Crystal & Symmetry & System & expt. & Theory & Remark & Result \\
\hline
Sc2Ge2Se5 & P-3m1 & - & - & revTPSS & - & mean electron mass 0.24 m_e \\
rutile HfO2 & P42/mnm & - & HfO2 (phase not stated): band gap 5.6 eV (approximate, gate dielectric) & GW (G0W0@PBE) & - & computed band gap 5.7 eV \\
YAsSe2Te2 & P-6m2 & in the unit cell of YTaSe2Te2 & - & vdW-DF & - & density of states within about 0.2 eV of the Fermi level 0.853 states/eV per atom \\
TaOTe & Pmn21 & - & - & PBE & - & density of states within about 0.2 eV of the Fermi level 0.607 states/eV per atom \\
gray selenium (Se) & - & +1.6% biaxial strain parallel to (10-10) & unstrained Se (hexagonal, P3121): band gap 1.74 eV (300 K, direct) & PBE+D3(BJ) & - & computed band gap 0.3 eV \\
ordered W0.5Mo0.5Te2 & - & atomically thin sheet & - & PBE+rVV10L & doubtful & mean electron mass 0.50 m_e \\
ordered Sn0.5Ge1.5SiN4 & Pm & +1.5% biaxial strain parallel to (001) & - & AM05 & - & mean electron mass 0.32 m_e \\
GeC & P63/mmc & - & - & rev-vdW-DF2 & - & volume 16 Å³/atom \\
WNiAl3 & I4mm & under 10 GPa & - & PBE & - & volume 13 Å³/atom \\
ZrO2 & Pca21 & +0.8% uniaxial strain along [001] & unstrained ZrO2 (phase not stated): electronic permittivity 4.8 (refractive index squared), refractive index 2.2 (mean index) & PBE & - & lowest optical phonon at the zone centre (negative if imaginary) 115.4 cm⁻¹; mean electronic relative permittivity 5.456; long-wavelength refractive index (mean over directions) 2.336 \\
SnMgO2 & P21/m & -0.5% biaxial strain in the (001) plane & - & PBEsol & - & lattice constant a 4.954 Å; lattice constant b 3.498 Å; lattice constant c 7.478 Å; density 4.602 g/cm³; mean distance to the nearest neighbour 2.035 Å; shortest distance from Sn to its first shell of neighbours 2.136 Å \\
WAl2B2 & Imm2 & - & - & PBEsol & - & energy of formation 0.1 eV/atom \\